Simulation summary

crystal	case	method	remark	shortest H(adsorbate)-Ti(surface) bond length [Å]	largest Δr(B–H) upon adsorption [Å]
B$_{2}$H$_{6}$ on rutile TiO$_{2}$(110) with a chlorinated surface of 2.6 terminal and 2.6 bridging Cl per nm²	intact molecule, surface coverage 0.87 nm^-2	r²SCAN+rVV10	at best metastable, as a reacted form is lower in r2SCAN+rVV10	2.19	0.010